Calculated properties

[r²SCAN+rVV10] amorphous HfO₂ with 6.7 OH groups/nm², F atom (bonded to C, and to Hf of the surface) of intact adsorbed CH3F, coverage 0.84 per nm² (remark: one small patch, and a learned potential made the glass): bond distance R(F–C) = 1.42 angstrom, r(F_ads–Hf_surf) = 2.42 angstrom, height above the topmost non-hydrogen atom of the adsorbate-free surface = -1.3 angstrom
[r²SCAN+rVV10] hydroxylated (111)-oriented MgO slab with 13.1 bridged OH groups per nm², F atom (in CF; bonded to C) of reacted CF2 (split into CHFO (with OH from the slab, with no bond to the surface) and F (on Mg)), coverage 1.09 per nm² (remark: other products may be lower): bond distance R(F–C) = 1.34 angstrom, height above the topmost non-hydrogen atom of the adsorbate-free surface = 4.0 angstrom
[r2SCAN meta-GGA] 4H-silicon carbide [No. 186], Be–F complex (Be(Si)–Fᵢ), 4H polytype, charge -1, C1 symmetry: fluorine–carbon bond distance in the defect center = 1.447 angstrom, beryllium–fluorine bond distance in the defect center = 1.538 angstrom, net integrated spin magnetization = 0 μB